Computed values

crystal & symmetry & theory & result \\
\hline
Tb$_{3}$Co$_{2}$Ge$_{3}$ & Cmcm & DFT-r2SCAN & first-neighbor distance r(Co–Ge) 2.38 angstrom; first-neighbor distance r(Tb–Ge) 2.92 angstrom \\
Zr$_{6}$MnAu & I4/mmm & DFT-r2SCAN & shear modulus 34.1 GPa; modulus of elasticity in tension 91.8 GPa; Poisson ratio 0.35; crystal density 7.81 g/cm3; B 99.2 GPa; universal anisotropy index A^U 2.7 \\
Zr$_{4}$Ir$_{7}$Ga$_{6}$ & Im$\bar{3}$m & DFT-r2SCAN & average volume of zirconium atoms by Bader partitioning 13.0 Å3; average volume of iridium atoms by Bader partitioning 20.3 Å3; average volume of gallium atoms by Bader partitioning 13.3 Å3 \\
K$_{5}$WO$_{6}$ & C2/m & DFT-r2SCAN & Drude plasma energy ħΩ_p 0.59 eV; r.m.s. Fermi speed 0.57 ×10⁵ m/s; resistivity–mean free path product (ρλ) 87.0 ×10⁻¹⁶ Ω m²; plasma frequency along the direction where it is lowest 0.31 eV; ħω_p (max) 0.76 eV; ρλ along the most favorable axis 53.5 ×10⁻¹⁶ Ω m² \\
LaCuSiN & P4/nmm & DFT-r2SCAN & Re(ε) at 633 nm 4.6; imaginary part of the dielectric function at 633 nm 8.6 \\
SrAg$_{4}$As$_{2}$ & P4$_{2}$/mnm & DFT-r2SCAN & average net Bader charge per Sr atom 1.45 e; average net Bader charge per Ag atom 0.04 e; average net Bader charge per As atom -0.80 e \\
RaGd$_{2}$CoO$_{5}$ & Immm & r2SCAN+U shifted to the HSE06 gap & direct optical absorption onset E$_{onset}$ at 1 μm⁻¹ 4.08 eV; calculated absorption threshold measured from the band-gap energy 0.63 eV; direct optical absorption onset E$_{onset}$ at 10 μm⁻¹ 4.95 eV; α$_{direct}$ at λ = 589 nm 0.00 per μm; η$_{max}$ of an ideal 0.5 μm thick solar cell (direct transitions only) 0.1 % \\
PrYbSe$_{3}$ & Cmcm & r2SCAN+rVV10 & number of 5d electrons per praseodymium atom in filled states 1.8; number of 5d electrons per ytterbium atom in filled states 1.9; number of 4f electrons per ytterbium atom in filled states 13.3; centre of gravity of the occupied Yb 4f states with respect to the Fermi energy -1.42 eV; number of 4p electrons per selenium atom in filled states 4.6; centre of gravity of the occupied Se 4p states with respect to the Fermi energy -1.97 eV \\